DFT results

Vanadium (V, which isn't a vacancy) on Ga's site in ZnInGaO4 in R3m was studied in DD-RSH-CAM (remark: less sure for a partly filled d or f shell; the host's gap may be too wide; this method missed its lab check), where its (+2/+1) defect level above the top of the valence band equals 1.56 eV, its (+2/+1) defect level below the bottom of the conduction band equals 2.91 eV, its (+1/0) defect level above the top of the valence band equals 2.82 eV and its donor ionization energy (+1/0) equals 1.65 eV. Ga incorporated on the Mo sublattice in 3R-molybdenum(IV) sulfide in R3m was studied in DD-RSH-CAM (remark: a charge may not be stable; this method missed its lab check), where its (-2/-3) defect level above the top of the valence band equals 1.23 eV and its (-2/-3) defect level below the bottom of the conduction band equals 0.15 eV. Within r2SCAN with HSE06 band edges, Br incorporated on the O sublattice in α-quartz silicon dioxide in P3_221 (remark: a charge may not be stable; the host's gap may be too narrow; the carriers probably lie mostly on the host's atoms; this method missed its lab check) is found to have a (+1/0) defect level above the top of the valence band of 5.41 eV, a donor ionization energy (+1/0) of 2.38 eV, an acceptor ionization energy (0/-1) of 5.48 eV and a (0/-1) defect level below the bottom of the conduction band of 2.31 eV. Within r2SCAN meta-GGA, Cu on Ti's site in anatase TiO2 in I41/amd (in its lowest form at each charge) (remark: not checked against measurements) is found to have a (-1/-2) defect level above the top of the valence band of 1.43 eV, a pressure dependence of the (-1/-2) level above E_V, d(E_T − E_V)/dP of 20 meV/GPa and a d[E_C − ε(-1/-2)]/dP of -24 meV/GPa. Within dielectric-dependent range-separated hybrid r2SCAN, a vacancy of W in free-standing monolayer WS2 (2H) under 4% biaxial tension (remark: such values missed their lab check) is found to have an acceptor ionization energy (0/-1) of 1.07 eV, a (0/-1) defect level below the bottom of the conduction band of 0.84 eV, an ε(0/-1) vs. vacuum of -5.10 eV, a (-1/-2) defect level above the top of the valence band of 1.96 eV, a (-1/-2) defect level below the bottom of the conduction band of -0.05 eV and an ε(-1/-2) vs. vacuum of -4.21 eV. Ni incorporated on the Si sublattice in sinoite (disilicon dinitride oxide) was studied in HSE06 hybrid DFT (remark: less sure for a partly filled d or f shell; the host's gap may be too narrow; this method missed its lab check), where its (+1/0) defect level above the top of the valence band equals 0.45 eV, its donor ionization energy (+1/0) equals 6.15 eV, its acceptor ionization energy (0/-1) equals 1.10 eV, its (0/-1) defect level below the bottom of the conduction band equals 5.50 eV, its (-1/-2) defect level above the top of the valence band equals 3.38 eV and its (-1/-2) defect level below the bottom of the conduction band equals 3.22 eV. H incorporated on the Se sublattice in 2H-molybdenum(IV) selenide in P6_3/mmc was studied in r2SCAN+rVV10 with HSE06 band edges (remark: this method missed its lab check), where its (+1/0) defect level above the top of the valence band equals 0.38 eV, its donor ionization energy (+1/0) equals 1.02 eV, its acceptor ionization energy (0/-1) equals 0.85 eV and its (0/-1) defect level below the bottom of the conduction band equals 0.54 eV. Within DD-r2SCAN, substitutional Zn in cubic diamond (carbon) (charge-state-specific ground-state geometry) is found to have a (-1/-2) defect level above the top of the valence band of 3.17 eV, a pressure dependence of the (-1/-2) level above E_V, d(E_T − E_V)/dP of 2 meV/GPa and a d[E_C − ε(-1/-2)]/dP of 3 meV/GPa. Within rev-vdW-DF2, Hf-site Ni in free-standing 1T-HfS2 single layer (remark: such values missed their lab check) is found to have a (+2/+1) defect level above the top of the valence band of -0.36 eV, a (+2/+1) defect level below the bottom of the conduction band of 1.58 eV, an ε(+2/+1) vs. vacuum of -6.88 eV, a (+1/0) defect level above the top of the valence band of -0.78 eV, a donor ionization energy (+1/0) of 2.00 eV and an ε(+1/0) vs. vacuum of -7.30 eV. Mo interstitial in hydrogenated amorphous silicon nitride (a-SiN:H, 20 at.% H) (most stable site in each amorphous cell, cell-averaged) was studied in HSE06 on r2SCAN geometries (remark: not checked against measurements; the glass is a bond-switching model; the guest binds to a flaw of the glass in some cells), where its (+3/+2) defect level above the top of the valence band equals 1.32 eV. Mg on In's site in In3AlAs4 in P-43m (an ordered alloy) was studied in DD-RSH-CAM + a hydrogenic model with r2SCAN's band mass (remark: spin-orbit coupling matters here, and is left out; this method missed its lab check), where its acceptor ionization energy (0/-1) equals 0.04 eV and its (0/-1) defect level below the bottom of the conduction band equals 1.11 eV. Within PBEsol on r2SCAN geometries, an interstitial Co atom in porous organosilicate glass (SiCOH) with two methyls per three Si atoms (most stable site in each amorphous cell, cell-averaged) (remark: not checked against measurements; the glass is a bond-switching model) is found to have a (+2/+1) defect level above the top of the valence band of 0.95 eV.